First-principles data

1. PdNiAgIn₂ [P3m1]: PBEsol calculated band gap 0.00 eV
2. MnFe₆Ga [P-6m2]: PBEsol (remark: doubtful) calculated band gap 0.00 eV
3. Y₃PtIn₃Sn₂ (10-10) [P-62m], thickness t = 6.5 Å: HSE06 calculated band gap 0.00 eV
4. Mn3Rh [Pm-3m]: HISS calculated band gap 0.00 eV
5. Sr2AgAl [P21/m], (010) surface, 4.7 Å film: HSE06 calculated band gap 0.00 eV
6. La₃Pd₂Si₂N₃ (100) [I4/mmm], thickness t = 7.7 Å: r²SCAN calculated band gap 0.00 eV
7. MgPd₆Ga₈, (10-11)-oriented slab, approximately 12 Å thick, indexed in the ordered unit cell, with Sn on the outermost Ga sites: HSEsol calculated band gap 0.00 eV
8. CdSnSb₂, (110)-oriented slab, approx. thickness 14 Å, Bi instead of the outermost Sb: HSE06 calculated band gap 0.60 eV